monoclinic K3LiRhO4 (No. 15) / r2SCAN meta-GGA / electron effective mass along b 23 m_e
orthorhombic Cr2FeIr (No. 71) / r2SCAN meta-GGA / net magnetization 0.00 μ_B/atom
orthorhombic MgFeSiO4 (No. 62) / r2SCAN+U / B0 135 GPa
C-type AlP3O9 / r2SCAN meta-GGA / DOS effective mass md* of the conduction band 0.52 m_e / CB effective density of states at 300 K 9.5e+18 cm⁻³ / energy separation between the two lowest conduction bands 1.49 eV / mh 12 m_e / mdh* 16 m_e / valence-band effective DOS at 300 K 1.5e+21 cm⁻³